Calculated properties

Crystal; System; Method; Remark; Free-radical NH binding energy (positive for binding), total charge +1 unchanged [eV]; Free-radical NH binding energy (positive for binding), total charge 0 unchanged [eV]; Binding energy (positive if bound) relative to a free NH radical (Fermi level at the CBM of orthorhombic Hf0.5Zr0.5O2) [eV]
interfacial O-vacancy–NH complex at the orthorhombic Hf₀.₅Zr₀.₅O₂(100)/amorphous Al₂O₃ interface; 0.7 Å into the a-Al₂O₃ from interface 1; HSE06; "one site in one model; not checked against measurements"; 3.46; 6.25; 6.25